RPBE on rescaled r2SCAN geometries predicts that decohesion at a (111) layer of magnesium atoms substituting for aluminum in Al (Fm3̄m) (Γ_Mg = 3.63 nm⁻² (1 per 4 primitive 2D cells), cell charge q = 0, cleaved between atomic planes spaced by 2.30 Å) (remark: not checked against measurements) has a W_sep(with Mg) − W_sep(pure) per Mg atom for rigid cleavage of -0.21 eV, a peak cohesive stress in unrelaxed cleavage, approximated by the stress at r2SCAN's peak-stress opening of 9.97 GPa and a relative change in maximum cleavage stress with respect to the pristine crystal, estimated at the separation where the r²SCAN traction peaks of -7.8 %.
PBEsol on rescaled r2SCAN geometries predicts that decohesion at a (111) layer of magnesium atoms substituting for rhodium in Rh (Fm3̄m) (Γ_Mg = 4.0 nm⁻² (1 per 4 primitive 2D cells), cell charge q = 0, cleaved between atomic planes spaced by 2.19 Å) (remark: not checked against measurements; may be of another magnetic state) has a W_sep(with Mg) − W_sep(pure) per Mg atom for rigid cleavage of -0.38 eV, a peak cohesive stress in unrelaxed cleavage, approximated by the stress at r2SCAN's peak-stress opening of 34.7 GPa and a relative change in maximum cleavage stress with respect to the pristine crystal, estimated at the separation where the r²SCAN traction peaks of -8.4 %.